Simulation summary

Crystal  Space group  Theory  net magnetization [μ_B/atom]
NbCo2  Immm  AM05  0.48